DFT results

compound  system  method  remark  initial-state contribution to the O 1s binding energy shift from the average over O atoms in the defect-free film [eV]  initial-state contribution to the O 1s binding energy shift, referenced to the same atom with no defect present [eV]
amorphous InGaZnO4 of low density (5.24 g/cm³)  O atom (bonded to 1 In and 2 Zn; to 1 In, 1 Ga and 2 Zn without the defect; 2.14 Å from the defect) at an O vacancy (charge 0; the missing O was bonded to 1 In, 1 Ga and 1 Zn; nearest metals Zn at 1.6 Å, Ga at 1.8 Å, In at 2.5 Å, Zn at 2.6 Å and In at 3.1 Å)  DFT (r2SCAN)  not checked against measurements; a learned potential made the glass; with the core hole its sign may differ  -0.31  -0.82